- monoclinic O2Zr [P21/c], pair made of a silicon-on-zirconium substitution and a carbon-on-oxygen substitution, charge +3, spin 1/2, on the O site with 3 Zr at a mean 2.09 Å, about C1 symmetry, nucleus: Zr with 7 O at 2.03 to 2.35 Å, 3.37 Å from the atom with the most spin: PBEsol on HSE06 geometries (remark: the isotropic part is numerically unsure by about 3 MHz; the isotropic part lacks core polarization) isotropic ⁹¹Zr hyperfine coupling a -6.18 MHz
- ordered Hf0.5Zr0.5O2 [Pc], pair made of an oxygen-site vacancy and a tungsten-on-hafnium substitution, polar orthorhombic phase, Hf and Zr in alternate (001) planes, charge 0, spin 1, on the O site with 2 Hf and 2 Zr at a mean 2.19 Å, about C1 symmetry, nucleus: Zr with 6 O at 2.07 to 2.21 Å, 3.33 Å from the atom with the most spin: HSE (remark: hardly checked against measurements for such a metal; the isotropic part is numerically unsure by about 3 MHz; the isotropic part lacks core polarization) isotropic ⁹¹Zr hyperfine coupling a 14.6 MHz
- zircon-type O4SiZr, pair made of an yttrium-on-zirconium substitution and a phosphorus-on-silicon substitution, charge +1, spin 1/2, about Cs symmetry, nucleus: Zr with 8 O at 2.06 to 2.28 Å, 2.28 Å from the atom with the most spin: r²SCAN on HSE06 geometries (remark: the isotropic part is numerically unsure by about 3 MHz; the isotropic part lacks core polarization; in a test radical the isotropic part was over 25% off the all-electron value) isotropic ⁹¹Zr hyperfine coupling a 4.58 MHz